Computed values

Q: What does transition-state theory on ωB97M-V//r2SCAN+rVV10 give for the reaction Ru(dmbd)(CO)3 → Ru(dmbd)(CO)2* + CO (Ru(dmbd)(CO)3 = tricarbonyl(2,3-dimethylbutadiene)ruthenium) at a full inhibitor layer of acetic acid (bound by AcOH + NH2* → C2H3O2* + NH3; 4.3 per nm²), less one molecule per cell, on amorphous Si$_3$N$_4$ film surface with NH$_2$ and NH site densities of 4.3 and 4.3 nm⁻², respectively (in-plane cell area 1.16 nm², pressure of the gas 10 Pa) (remark: not checked against measurements; an unconfirmed saddle; its edge-sharing tetrahedra may be unusually reactive; one patch of a glass that a learned potential made; the slab has a lower form; with estimated vibrations)?
A: The Arrhenius activation energy of the reaction from the adsorbed state (250 °C) is 1.85 eV, the log10 of the rate constant of the reaction from the adsorbed state in s⁻¹ (250 °C) is -3.7, the log10 of the reverse rate constant in s⁻¹ (250 °C) is 3.7 and the log10 of the reaction probability per collision (250 °C) is -15.3.

Task: estimate the r2SCAN ΔSCF on r2SCAN+rVV10 geometries result for a Br atom (bonded to Hf of the surface; accepting an H bond from O) of reacted HfBr4 (split into Br3Hf (on Hf and O) and Br (on Hf)) on monoclinic HfO$_2$(-111) hydroxylated to 2.3 bridged and 2.3 terminal OH groups/nm² (at a coverage of 0.76/nm²) (remark: its lab check passed, but had no case like this; other products may be lower).
Answer: core-level Br 3d5/2 binding energy (from the vacuum level of the adsorbate-free surface, calibrated to one measured line) 73.04 eV

Task: estimate the PBEsol + transition-state theory with r2SCAN vibrations result for zirconium disilicide in Cmcm, #63 (stoichiometric composition) (remark: the same calculation in r2SCAN missed its lab check on diffusion in compounds; a lower path may exist).
Answer: Arrhenius activation energy at 300 °C of the net-transport (not tracer) diffusivity of Si (along b) 2.89 eV, log10 of the net-transport (not tracer) diffusivity of Si in cm²/s at 100 °C (along b) -39.5, log10 of the net-transport (not tracer) diffusivity of Si in cm²/s at 300 °C (along b) -25.8 and log10 of the net-transport (not tracer) diffusivity of Si in cm²/s at 400 °C (along b) -22.1

Q: What does ωB97X-D3(BJ) give for gaseous Se(OMe)⁻ (singlet, anion of: methoxoselenium)?
A: The Se-O distance is 1.877 Å.

Q: What does r2SCAN+rVV10 give for one NH3 molecule in porous organosilicate glass (SiCOH) with a CH3:Si ratio of 2:3 (Si$_{27}$C$_{18}$O$_{45}$H$_{54}$ model) (bottleneck of one cell, centre to nearest atom in the undisturbed glass: 1.75 Å, closest contact: H–H 2.25 Å, transition state) (remark: the glass is a bond-switching model; one of the path's saddles is unconfirmed, so the barrier may be too low)?
A: The Bader charge of the molecule is 0.01 e, the longest bond length in the molecule is 1.020 Å, the largest displacement of an atom of the glass is 1.29 Å and the strain energy of the glass is 0.13 eV.

Q: What does DFT (r2SCAN) give for an ordered alloy with Al on 1 of 8 Ga sites in GaAs in F-43m (neutral Ga7AlAs8 cell of symmetry F-43m, in tension along [111], other stresses relaxed)?
A: The strain energy (at 15% tensile strain) is 173.5 meV/atom and the strain energy (at 17.5% tensile strain) is 219.0 meV/atom.

Task: estimate the B2GP-PLYP-D3(BJ)//ωB97X-D3(BJ) result for the EI fragmentation GaH$_3$(OH$_2$) + e⁻ → [H$_2$O]⁺ + GaH$_3$ + 2e⁻ (gas phase) (remark: not checked against measurements).
Answer: thermochemical threshold energy at 0 K 12.94 eV

Task: estimate the r2SCAN+rVV10 result for a top In atom (originally bonded to 6 F) carrying 2 Br (the surface has 2 F fewer) on InF$_3$(01-12) surface (1.17 nm² slab cell) (remark: a state may be metastable).
Answer: Bader charge of the In atom 2.01 e, total Bader charge of the ligands -0.95 e, outward displacement of the In atom 0.09 Å, length of the In atom's shortest bond to the surface 2.07 Å and number of the In atom's remaining bonds to the surface 4